DFT results

| compound | symmetry | case | functional | remark | anisotropic component (A∥ − A_iso)/2 of the ⁹¹Zr hyperfine tensor [MHz] |
|---|---|---|---|---|---|
| monoclinic ZrO2 | - | Co atom occupying a Zr lattice site, charge -2, spin 3/2, about C1 symmetry, nucleus: Zr with 7 O at 1.97 to 2.34 Å, 3.85 Å from the atom with the most spin | hybrid DFT (HSE06) | hardly checked against measurements for such a metal; the isotropic part lacks core polarization | -0.25 |
| ZrSiO4 | I41/amd | vacancy of O next to a vacancy of Si, charge -1, spin 1/2, about C1 symmetry, nucleus: Zr with 8 O at 1.92 to 2.38 Å, 4.51 Å from the atom with the most spin | r²SCAN on HSE06 geometries | this charge is never the stable one; the isotropic part lacks core polarization; in a test radical the isotropic part was over 25% off the all-electron value | -1.01 |
| cubic Y2O3 | - | Zr atom occupying an Y lattice site complexed with an Al atom occupying an Y lattice site, charge 0, spin 1/2, on the Y site with 6 O at a mean 2.28 Å and the Y site with 6 O at a mean 2.28 Å, about C1 symmetry, nucleus: Zr with 6 O at 2.01 to 2.23 Å, part of the defect, 6.01 Å from the atom with the most spin | hybrid DFT (HSE06) | hardly checked against measurements for such a metal; the isotropic part lacks core polarization | -0.03 |
| ordered Hf0.5Zr0.5O2 | Pc | W atom occupying a Hf lattice site complexed with a F atom occupying an O lattice site, polar orthorhombic phase, Hf and Zr in alternate (001) planes, charge 0, spin 3/2, on the O site with 2 Hf and 1 Zr at a mean 2.11 Å, about C1 symmetry, nucleus: Zr with 7 O at 2.04 to 2.29 Å, 3.42 Å from the atom with the most spin | hybrid DFT (HSE06) | hardly checked against measurements for such a metal; the isotropic part lacks core polarization | -0.31 |